DFT results

the gas-phase reaction Si(CH2Ph)(NMe2)3 → Si(NMe2)3 + CH2Ph was studied in a collision-limit estimate on ωB97M(2)//PBE0-D3(BJ) (remark: not checked against measurements), where its upper-limit estimate of log10(k∞ / s⁻¹) at T = 200 °C equals -17.3, its upper-limit estimate of log10(k∞ / s⁻¹) at T = 300 °C equals -10.6 and its upper-limit estimate of log10(k∞ / s⁻¹) at T = 400 °C equals -5.9. Within a collision-limit estimate on PBE0-D3(BJ), the gas-phase reaction Co(allyl)(CO)3 → Co(allyl)(CO)2 + CO (remark: not checked against measurements) is found to have an upper-limit estimate of log10(k∞ / s⁻¹) at T = 200 °C of 6.7, an upper-limit estimate of log10(k∞ / s⁻¹) at T = 300 °C of 8.7 and an upper-limit estimate of log10(k∞ / s⁻¹) at T = 400 °C of 10.0. the gas-phase reaction FeCp2 → FeCp + Cp was studied in a collision-limit estimate on r2SCAN-D4//PBE0-D3(BJ) (remark: not checked against measurements; a ground state's spin is unsure), where its upper-limit estimate of log10(k∞ / s⁻¹) at T = 200 °C equals -26.2, its upper-limit estimate of log10(k∞ / s⁻¹) at T = 300 °C equals -17.7 and its upper-limit estimate of log10(k∞ / s⁻¹) at T = 400 °C equals -11.7. Within a collision-limit estimate on ωB97M(2)//PBE0-D3(BJ), the gas-phase reaction [Ca(acac)2]2 → 2 Ca(acac)2 (acac: acetylacetonato) (remark: not checked against measurements) is found to have an upper-limit estimate of log10(k∞ / s⁻¹) at T = 200 °C of -0.4, an upper-limit estimate of log10(k∞ / s⁻¹) at T = 300 °C of 3.0 and an upper-limit estimate of log10(k∞ / s⁻¹) at T = 400 °C of 5.4. the gas-phase reaction BiCl2(OEt) → BiCl2 + OEt was studied in a collision-limit estimate on ωB97M(2)//PBE0-D3(BJ) (remark: not checked against measurements), where its upper-limit estimate of log10(k∞ / s⁻¹) at T = 200 °C equals -9.4, its upper-limit estimate of log10(k∞ / s⁻¹) at T = 300 °C equals -4.3 and its upper-limit estimate of log10(k∞ / s⁻¹) at T = 400 °C equals -0.7. the gas-phase reaction MoCl5(NH3) → MoCl5 + NH3 was studied in a collision-limit estimate on ωB97M-V//PBE0-D3(BJ) (remark: not checked against measurements), where its upper-limit estimate of log10(k∞ / s⁻¹) at T = 200 °C equals 6.5, its upper-limit estimate of log10(k∞ / s⁻¹) at T = 300 °C equals 8.5 and its upper-limit estimate of log10(k∞ / s⁻¹) at T = 400 °C equals 9.9. the gas-phase reaction Hf(SH)4 → Hf(SH)3 + SH was studied in a collision-limit estimate on ωB97M-V//PBE0-D3(BJ) (remark: not checked against measurements), where its upper-limit estimate of log10(k∞ / s⁻¹) at T = 200 °C equals -25.2, its upper-limit estimate of log10(k∞ / s⁻¹) at T = 300 °C equals -17.5 and its upper-limit estimate of log10(k∞ / s⁻¹) at T = 400 °C equals -12.2. the gas-phase reaction Sn(iPr)4 → Sn(iPr)3 + iPr was studied in a collision-limit estimate on CCSD(T)//PBE0-D3(BJ) (remark: not checked against measurements), where its upper-limit estimate of log10(k∞ / s⁻¹) at T = 200 °C equals -8.2, its upper-limit estimate of log10(k∞ / s⁻¹) at T = 300 °C equals -3.1 and its upper-limit estimate of log10(k∞ / s⁻¹) at T = 400 °C equals 0.4. Within a collision-limit estimate on ωB97M(2)//PBE0-D3(BJ), the gas-phase reaction Nb(SiMe3)Cl4 → NbCl4 + SiMe3 (remark: not checked against measurements) is found to have an upper-limit estimate of log10(k∞ / s⁻¹) at T = 200 °C of 0.8, an upper-limit estimate of log10(k∞ / s⁻¹) at T = 300 °C of 4.0 and an upper-limit estimate of log10(k∞ / s⁻¹) at T = 400 °C of 6.1. Within a collision-limit estimate on CCSD(T)//PBE0-D3(BJ), the gas-phase reaction MgCl(OtBu) → MgCl + OtBu (remark: not checked against measurements) is found to have an upper-limit estimate of log10(k∞ / s⁻¹) at T = 200 °C of -26.9, an upper-limit estimate of log10(k∞ / s⁻¹) at T = 300 °C of -19.0 and an upper-limit estimate of log10(k∞ / s⁻¹) at T = 400 °C of -13.4. the gas-phase reaction [Sc(SMe)3]2 → 2 Sc(SMe)3 was studied in a collision-limit estimate on CCSD(T)//PBE0-D3(BJ) (remark: not checked against measurements), where its upper-limit estimate of log10(k∞ / s⁻¹) at T = 200 °C equals -8.9, its upper-limit estimate of log10(k∞ / s⁻¹) at T = 300 °C equals -3.7 and its upper-limit estimate of log10(k∞ / s⁻¹) at T = 400 °C equals 0.0. Within a collision-limit estimate on ωB97M-V//PBE0-D3(BJ), the gas-phase reaction GeHMe3 → GeHMe2 + Me (remark: not checked against measurements) is found to have an upper-limit estimate of log10(k∞ / s⁻¹) at T = 200 °C of -17.9, an upper-limit estimate of log10(k∞ / s⁻¹) at T = 300 °C of -11.5 and an upper-limit estimate of log10(k∞ / s⁻¹) at T = 400 °C of -7.0. the gas-phase reaction Zr(NMe2)3(OCH2CF3) → Zr(NMe2)3 + OCH2CF3 was studied in a collision-limit estimate on ωB97M(2)//PBE0-D3(BJ) (remark: not checked against measurements), where its upper-limit estimate of log10(k∞ / s⁻¹) at T = 200 °C equals -36.3, its upper-limit estimate of log10(k∞ / s⁻¹) at T = 300 °C equals -26.4 and its upper-limit estimate of log10(k∞ / s⁻¹) at T = 400 °C equals -19.5. Within a collision-limit estimate on CCSD(T)//PBE0-D3(BJ), the gas-phase reaction CH3Br → CH3 + Br (remark: not checked against measurements) is found to have an upper-limit estimate of log10(k∞ / s⁻¹) at T = 200 °C of -15.1, an upper-limit estimate of log10(k∞ / s⁻¹) at T = 300 °C of -9.6 and an upper-limit estimate of log10(k∞ / s⁻¹) at T = 400 °C of -5.7. the gas-phase reaction TaMe → Ta + Me was studied in a collision-limit estimate on ωB97M(2)//PBE0-D3(BJ) (remark: not checked against measurements; spin-orbit coupling is treated only roughly), where its upper-limit estimate of log10(k∞ / s⁻¹) at T = 200 °C equals -8.5, its upper-limit estimate of log10(k∞ / s⁻¹) at T = 300 °C equals -4.3 and its upper-limit estimate of log10(k∞ / s⁻¹) at T = 400 °C equals -1.4. Within a collision-limit estimate on ωB97M(2)//PBE0-D3(BJ), the gas-phase reaction BiH2(OSiMe3) → BiH2 + OSiMe3 (remark: not checked against measurements) is found to have an upper-limit estimate of log10(k∞ / s⁻¹) at T = 200 °C of -15.0, an upper-limit estimate of log10(k∞ / s⁻¹) at T = 300 °C of -9.2 and an upper-limit estimate of log10(k∞ / s⁻¹) at T = 400 °C of -5.1.